Calculated properties

When the triclinic SrTi4O8 (100) surface (#2) (outermost layer 2 O, subsurface 2 Ti, from the bulk band edges) is calculated with r2SCAN+U, the E_vac − E_CBM is 4.40 eV.